Simulation summary

| Crystal | System | Method | Δ_rH(298 K) [eV] |
|---|---|---|---|
| reaction Mo((CH3)3CN)2Cl2(g) + 2 AlH3(N(CH3)3)(g) → Mo(s) + 2 AlCl(g) + 3/2 CH3C(CH2)CH3(g) + 2 N(CH3)3(g) + 2 HCN(g) + 5 H2(g) | - | CCSD(T) with measured sublimation enthalpies | 5.35 |
| the reaction Ir(cod)Cp(g) + 13 NH3(g) → Ir(s) + 13 HCN(g) + 43/2 H2(g) | cod: 1,5-cyclooctadiene | CCSD(T) with measured sublimation enthalpies | 21.86 |